Calculated properties

Cd₄ZnGaN₂ (cadmium zinc gallium nitride) [P6̄m2] was studied in MS0 (remark: doubtful: it includes the strain energy of another functional's geometry), where its formation energy equals 0.57 eV atom⁻¹.